First-principles data

crystal	symmetry	case	method	result
RhCuAl4	I422	Rh-site Ni (NiRh), 1-in-4 replacement	DFT-PBEsol	lattice parameter along the a axis 5.970 Å; lattice parameter c 4.923 Å; average distance from the dopant site to its 10 nearest neighbors 2.495 Å; volume change per atom -1.711 %
GaAlNP	Pmm2	Si substituting for N, 12.5% Si	DFT-PBEsol	lattice parameter along the a axis 3.556 Å; b-axis length 3.587 Å; lattice parameter c 4.928 Å; average distance from the dopant site to its 4 nearest neighbors 2.435 Å; volume change per atom 4.278 %
SrSnMoO6	P312	-	DFT-PBEsol	lattice parameter along the a axis 5.331 Å; lattice parameter c 5.246 Å; mass per unit volume 5.123 g cm⁻³; avg. NN distance r_NN 2.008 Å; shortest interatomic contact 1.924 Å
RbC2N3	-	(100) thin film, ≈9-Å-thick layer	DFT-PBEsol	lattice parameter along the a axis 6.506 Å; b-axis length 7.625 Å; avg. NN distance r_NN 1.488 Å; thickness excluding van der Waals radii 7.063 Å